{"compound": "gas-phase dissociative electron attachment e⁻ + Si(vinyl)Cl2 → SiCl2⁻ + C2H3", "method": "ωB97M-V//ωB97X-D3(BJ)", "remark": "not checked against measurements", "thermodynamic energy threshold E_thr at 0 K [eV]": 1.16}